* anatase TiO₂ [I4₁/amd], Fe substitutional on Ti, charge +2, spin 2, about Cs symmetry, nucleus: Ti with 6 O at 1.89 to 2.03 Å, 3.02 Å from the atom with the most spin: r2SCAN on HSE06 geometries (remark: hardly checked against measurements for such a metal; a lower, rearranged state exists; in a test radical the isotropic part was over 25% off the all-electron value) ⁴⁷Ti Fermi contact term a_iso -1.47 MHz, titanium-47 axial hyperfine parameter b, defined by A∥ = a + 2b -0.23 MHz